Calculated properties

With HSE06 ΔSCF, we obtain for a Si atom (bonded to 1 O at 1.66 Å, 1 S at 2.12 Å and 2 Si at 2.34 to 2.35 Å; bonded to the added S; 1.2 Å into the Si from the interface) at a regular Si-Si bond with added S (charge 0; 0.9 Å into the Si from the interface) in a stack of N-incorporated SiO2 on Si(001) (remark: atoms' shifts narrowly missed their lab check; one small model of the interface; the frozen core made Si's shifts 12% too large in test molecules) a Si 2p binding energy shift with respect to the average in the interior of defect-free silicon of 1.49 eV.